With optB88-vdW, we obtain for Ta$_4$Co$_3$Ir$_3$Al$_6$ [C2, #5] (remark: doubtful: it includes the strain energy of another functional's geometry) an energy relative to the Fmm2 order with 75% unlike pairs of -0.480 meV/atom.